First-principles data

- monoclinic Li₈Te₃SeO₁₆ (P2): SOGGA (remark: doubtful) hole mass (harmonic mean over directions) 3.928 m_e
- monoclinic CaCu₃Si₂Ge₂O₁₂ (C2/m): GAM (remark: doubtful) hole mass (harmonic mean over directions) 4.042 m_e
- monoclinic La₈Te₃S₉ (C2): PBEsol hole mass (harmonic mean over directions) 1.349 m_e, energy of mixing from La2Te3 and La2S3 in the Fddd structure 4.804 meV/atom
- monoclinic KAuCdS₂ (P2/c): vdW-DF-C09 hole mass (harmonic mean over directions) 0.857 m_e
- monoclinic Ca₄SO₃Cl₄ (C2): r2SCAN+D3(BJ) (remark: doubtful) hole mass (harmonic mean over directions) 2.701 m_e
- rhombohedral SnPS₃ (R3̄), nanosheet, 2 layers: LDA hole mass (harmonic mean over directions) 0.485 m_e
- trigonal AcScTeO₆ (P312): r2SCAN+rVV10 hole mass (harmonic mean over directions) 1.651 m_e
- cubic GaB₃N₄ (P4̄3m): r2SCAN hole mass (harmonic mean over directions) 0.641 m_e, energy of mixing from GaN and BN in the F-43m structure 347.3 meV/atom
- orthorhombic BaInGaO₄ (Imma): PBEsol (remark: doubtful) hole mass (harmonic mean over directions) 2.726 m_e
- monoclinic GaAl₄As₂Sb₃ (Cm): r2SCAN+rVV10 hole mass (harmonic mean over directions) 0.278 m_e
- cubic Cs₂SiH₆ (Fm3̄m): PBEsol hole mass (harmonic mean over directions) 1.785 m_e, shear modulus (Hill average) 9.41 GPa, Young's modulus (Hill average) 24.15 GPa, elastic constant C11 30.29 GPa, elastic constant C12 12.77 GPa
- monoclinic Mg₃SnSTe₂Se (Cm): OFR2 hole mass (harmonic mean over directions) 0.421 m_e, median energy of the optical transitions 3.753 eV
- triclinic AuSbS₂ (P1̄): MGGAC hole mass (harmonic mean over directions) 0.514 m_e
- triclinic Sc₃AuO₆ (P1̄): r2SCAN hole mass (harmonic mean over directions) 1.761 m_e
- monoclinic Sr₂Mo₃WS₁₂ (C2): r2SCAN (remark: doubtful) hole mass (harmonic mean over directions) 0.640 m_e
- Hf₄S₄TeSe₃, nanosheet: PBEsol hole mass (harmonic mean over directions) 0.190 m_e
- Ti3SiO8 (P3m1): HSE06 (remark: doubtful) hole mass (harmonic mean over directions) 1.699 m_e
- monoclinic Pb₈Se₃Te₂S₃ (P2/m): r2SCAN hole mass (harmonic mean over directions) 0.122 m_e, median energy of the optical transitions 2.777 eV
- orthorhombic WMoTe₄ (Cmm2): LDA hole mass (harmonic mean over directions) 1.624 m_e
- Sn3S4Se2 (C2/m): rev-vdW-DF2 hole mass (harmonic mean over directions) 0.462 m_e
- Ca4MgS5 (Immm): r2SCAN hole mass (harmonic mean over directions) 0.537 m_e, shear modulus (Hill average) 43.77 GPa, Young's modulus (Hill average) 107.0 GPa, Poisson's ratio (Hill average) 0.222, longitudinal speed of sound in a polycrystal 6.871 km/s, transverse speed of sound in a polycrystal 4.109 km/s
- tetragonal LiZnCdGaSe₄ (I4̄): TASK hole mass (harmonic mean over directions) 0.578 m_e
- cubic MgNbRuAl (F4̄3m): r2SCAN (remark: doubtful) hole mass (harmonic mean over directions) 0.354 m_e
- Sr3TaNbO8 (R3m): mBEEF hole mass (harmonic mean over directions) 2.396 m_e, median energy of the optical transitions 9.321 eV